When a Ga atom (neighbours O at 1.91, 1.91, 1.96 and 2.01 Å; H at 1.57 Å; nearest metal Ga at 2.77 Å; 1.57 Å from the defect) at an O vacancy with one H 2.1 Å away (charge -1; as H on metal; the missing O was bonded to 3 Ga; the metals nearest to the vacant site are Ga at 1.4 Å, Ga at 1.6 Å, Ga at 2.2 Å, Ga at 3.2 Å and Ga at 3.6 Å) in amorphous Ga2O3 is calculated with LAK ΔSCF on r²SCAN geometries (remark: not checked against measurements; a learned potential made the glass; metals trap two of the electrons; without the cell's charged background, about 0.2 eV higher per unit of positive charge), the ΔBE(Ga 2p) relative to the Ga mean in the defect-free film is -0.38 eV.
When a Ga atom (neighbours O at 1.84, 1.87, 1.88 and 1.88 Å; nearest metal Zn at 2.87 Å; 2.49 Å from the defect) at interstitial H (charge +1; as a hydroxyl; nearest metals Zn at 2.3 Å, Zn at 2.4 Å, Ga at 2.5 Å, Zn at 2.8 Å and Zn at 3.0 Å) in amorphous gallium-zinc oxide (1:2 Ga:Zn) is calculated with HSE06 ΔSCF on r²SCAN geometries (remark: not checked against measurements; a learned potential made the glass; without the cell's charged background, about 0.2 eV higher per unit of positive charge), the ΔBE(Ga 2p) relative to the Ga mean in the defect-free film is 0.38 eV.
When a Ga atom (bonded to 3 O at 1.79 to 1.83 Å and 1 F at 1.91 Å; bonded to the added F; 0.4 Å into the amorphous InGaZnO4 from the interface) at an O vacancy with added F (charge +1; 0.9 Å into the amorphous Al2O3 from the interface) in a stack of amorphous Al2O3 on amorphous InGaZnO4 is calculated with r²SCAN ΔSCF on HSE06 geometries (remark: atoms' shifts narrowly missed their lab check; one small model of the interface; includes a wider rearrangement of the stack; atoms move off their sites), the Ga 2p XPS peak shift toward higher binding energy from the average position inside the amorphous InGaZnO4 before the defect is introduced is 0.37 eV.
When a Ga atom (neighbours O at 1.90, 1.91, 1.94 and 2.12 Å; H at 1.58 Å; nearest metal Zn at 2.90 Å; 1.58 Å from the defect) at an O vacancy with one H 3.5 Å away (charge -1; as H on metal; the missing O was bonded to 1 In and 2 Ga; the metals nearest to the vacant site are In at 1.5 Å, Ga at 1.7 Å, In at 2.6 Å, Ga at 2.9 Å and Ga at 3.2 Å) in a-In–Ga–Zn–O with cation ratio In:Ga:Zn = 1:2:1 is calculated with HSE06 ΔSCF on r²SCAN geometries (remark: not checked against measurements; a learned potential made the glass; metals trap two of the electrons, and in HSE06 such forms are almost never as stable as charge +1; without the cell's charged background, about 0.2 eV higher per unit of positive charge), the ΔBE(Ga 2p) relative to the Ga mean in the defect-free film is -0.84 eV.